{"formula": "am-InGaZnO₄", "case": "O atom (bonded to 1 In, 1 Ga and 1 Zn; 3.53 Å from the defect) at interstitial H (charge -1; as H on metal; nearest metals Zn at 1.6 Å, Zn at 1.8 Å, In at 2.7 Å, In at 2.7 Å and Zn at 3.2 Å)", "xc": "LAK on r2SCAN geometries", "remark": "such values missed their lab check; a learned potential made the glass; usually not the lowest form at this charge; includes a lasting rearrangement of the glass; the sign means little, as η is near 1", "quadrupole coupling C_Q of ¹⁷O [MHz]": 3.69}